Simulation summary

1. Ba3InO (Pm-3m): DFT-r2SCAN bulk modulus 35 GPa
2. Zr4N (Cmmm): DFT (LDA) density of states within about 0.2 eV of the Fermi level 0.758 states/eV per atom
3. Mg4NbS5 (I4/m): DFT-PBEsol bulk modulus 89 GPa
4. Zn3Al (I4/mmm): DFT-r2SCAN density of states within about 0.2 eV of the Fermi level 0.290 states/eV per atom, mean Fermi velocity 14.47 10⁵ m/s, Drude plasma energy (mean over directions) 11.66 eV, Drude plasma energy (in the basal plane) 11.86 eV, Drude plasma energy (along c) 11.24 eV, resistivity times mean free path, ρλ (mean over directions) 5.994 10⁻¹⁶ Ω m²
5. Bi5SbWO12 (P1), +3% biaxial strain in the (010) plane: DFT-r2SCAN lowest optical phonon at the zone centre (negative if imaginary) 55.79 cm⁻¹, mean electronic relative permittivity 5.546, long-wavelength refractive index (mean over directions) 2.355
6. Y3SbTe2 (Immm): DFT-r2SCAN density of states within about 0.2 eV of the Fermi level 0.468 states/eV per atom
7. Co3PtN (Pm-3m): DFT-r2SCAN (remark: doubtful; without LO-TO splitting) highest zone-center phonon 601 cm⁻¹
8. HfNi4Au (F-43m): PBEsol+DMFT largest lasting moment of a d shell in the paramagnet 0.107 μB, largest instantaneous moment of a d shell 1.014 μB, mass enhancement of the quasiparticles 1.550
9. Ti6In2ON (Fm-3m): HSEsol magnetic moment 0.57 μB per atom
10. BaSrTiSeS3 (P21): DFT-HSE06 (remark: doubtful: two programs disagree under PBEsol) lattice constant b 6.945 Å
11. Ca2Cu4Te3Se (Cm), at 6 GPa: DFT-PBEsol volume 20.1 Å³ per atom
12. α-CO: PET-OMat-S+D3(BJ) (machine-learned potential) lowest optical phonon at the zone centre (negative if imaginary) 73.85 cm⁻¹
13. ordered Mg0.8Zn0.2Se (I-4m2): DFT-PBEsol electron effective mass 0.17 electron masses
14. Rb2PbSb2 (Ibam): DFT (LDA) calculated smallest direct gap 0.245 eV
15. CdMg2S2O (Cm): DFT-HSE06 calculated band gap 1.73 eV
16. Hf6NbCr2In3 (Cmmm): vdW-DF-C09 density of states within about 0.4 eV of the Fermi level 0.790 states/eV per atom